Calculated properties

r2SCAN+rVV10 run on RbSc₂HTe₂ (P4/mmm) finished: formation energy = -1.16 eV per atom
an optimally tuned hybrid with spin-orbit coupling run on Rb₂TeS₂ (Imm2) finished: theoretical band gap = 2.41 eV
PBE run on MnCrTe2 (Pmma) finished: density = 6.52 g/cm³, energy above competing phases = 119 meV/atom, cohesive energy = 3.26 eV/atom, states at Fermi level = 0.53 per eV per atom
r2SCAN run on Ba₃TaVO₈ (P3̄), gap: HSE06, wavelength: 589, thickness: 500 finished: theoretical Kane energy of the transition across the least direct gap = 0.00 eV
HSEsol run on Cu2TeS3 (Cc) finished: volume = 19.6 Å³ per atom
HSE06 run on NaBaSb (P6̄2m) finished: theoretical band gap = 1.34 eV
r2SCAN+rVV10 run on Eu2H3I (P-3m1) finished: density = 6.66 g/cm³, energy above competing phases = -5 meV/atom, cohesive energy = 3.24 eV/atom
HSE06+D3 run on Bi₂ZnTiO₆ (P4mm) finished: theoretical least direct gap = 4.11 eV, density = 7.88 g/cm³, energy above competing phases = 79 meV/atom